Calculated properties

Formula; Symmetry; System; Functional; Result; measured
NiAg; Pmma, orthorhombic; ↑↓↑↓ spin stacking of (100) planes; DFT (PBEsol); "crystallographic density Dx 10.24 g/cc; average nearest-neighbor distance 2.597 Å"; -
YbNi2As2; I4/mmm; +1% biaxial strain in the (100) plane; r2SCAN meta-GGA; "crystallographic density Dx 9.081 g/cc; average nearest-neighbor distance 2.492 Å; d_min(Ni–first shell) 2.335 Å; maximum first-shell Ni–neighbour separation r_max 2.344 Å; strain along the (100) plane normal -0.647 %"; -
SnZn5S2Se4; C2/m; -; r2SCAN meta-GGA; "crystallographic density Dx 5.493 g/cc; average nearest-neighbor distance 2.489 Å; unit cell dimension a 15.88 Å; b 3.884 Å; cell parameter along the c axis 8.312 Å; conventional unit cell angle β 103.1 deg"; -
TiCuFeAl; F-43m; -; DFT (PBEsol); "crystallographic density Dx 6.423 g/cc; average nearest-neighbor distance 2.536 Å; unit cell dimension a 5.856 Å; mean bond length between the Cu site and its 8 nearest neighbours 2.536 Å"; -
BeHg2ZnTe4; R3m; -; DFT (PBEsol); "crystallographic density Dx 6.888 g/cc; average nearest-neighbor distance 2.623 Å; unit cell dimension a 4.363 Å; cell parameter along the c axis 43.25 Å; mean bond length between the Be site and its 4 nearest neighbours 2.559 Å"; -
Mo₄Co₂NiAg; Pmm2, orthorhombic; -; r2SCAN meta-GGA; "crystallographic density Dx 10.21 g/cc; average nearest-neighbor distance 2.607 Å; unit cell dimension a 2.649 Å; b 4.304 Å; cell parameter along the c axis 19.05 Å; mean bond length between the Ag site and its 12 nearest neighbours 2.741 Å"; -
zinc aluminate spinel; Fd3̄m, cubic; -; DFT (PBEsol); "crystallographic density Dx 4.587 g/cc; average nearest-neighbor distance 1.922 Å; unit cell dimension a 8.098 Å; mean bond length between the Al site and its 6 nearest neighbours 1.917 Å"; density 4.55 g/cm³ (gahnite), a = 8.085 Å (gahnite, spinel, 299 K, X-ray diffraction)
KCdInCl₆; P312, trigonal; -; DFT (PBEsol); "crystallographic density Dx 3.029 g/cc; average nearest-neighbor distance 2.605 Å; unit cell dimension a 6.666 Å; cell parameter along the c axis 6.826 Å; mean bond length between the K site and its 6 nearest neighbours 3.135 Å"; -
Zr₆Ge₂N; P3̄1m, trigonal; -; r2SCAN meta-GGA; "crystallographic density Dx 6.362 g/cc; average nearest-neighbor distance 2.414 Å; unit cell dimension a 6.256 Å; cell parameter along the c axis 5.441 Å; mean bond length between the Ge site and its 6 nearest neighbours 2.637 Å"; -
face-centered cubic rhodium metal; -; +1% uniaxial deformation along [110]; r2SCAN meta-GGA; "crystallographic density Dx 12.40 g/cc; average nearest-neighbor distance 2.685 Å; d_min(Rh–first shell) 2.685 Å; maximum first-shell Rh–neighbour separation r_max 2.714 Å; average transverse strain -0.237 %"; unstrained Rh (Fm-3m): density 12.44 g/cm³ (298 K)
Ag5Ni3; Amm2; -; r2SCAN meta-GGA; "crystallographic density Dx 10.03 g/cc; average nearest-neighbor distance 2.589 Å; unit cell dimension a 2.782 Å; b 5.756 Å; cell parameter along the c axis 14.79 Å; d_avg (Ni site to first-shell neighbours) 2.633 Å"; -
Pb₂H₆Zn; P2₁/c, monoclinic; -; r2SCAN+rVV10; "crystallographic density Dx 6.181 g/cc; average nearest-neighbor distance 1.817 Å; unit cell dimension a 4.528 Å; b 7.340 Å; cell parameter along the c axis 8.021 Å; conventional unit cell angle β 101.7 deg"; -